First-principles data

Compound; Space group; Functional; Remark; E_form [eV/atom]
C4H9NO4S; Pc, no. 7; r2SCAN+D3(BJ); -; -0.65
TiVMo2N4; P3m1, no. 156; DFT-PBEsol; -; -1.07
Sr7Bi3O2; I4/mmm, no. 139; DFT (r2SCAN); -; -1.69
C8O4Se2; Pnnm, no. 58; PBEsol+D3(BJ); doubtful: it includes the strain energy of another functional's geometry; 0.02